First-principles data

Task: estimate the ωB97M-V//r²SCAN+rVV10 result for CF2 adsorbed on 4H-SiC(0001), with one OH on each top Si atom (coverage 1.02 per nm², intact) (remark: not checked against measurements; an idealized termination; at best metastable, as a reacted form is lower in r2SCAN+rVV10).
Answer: E_slab+ads − E_slab − E_ads,free -0.24 eV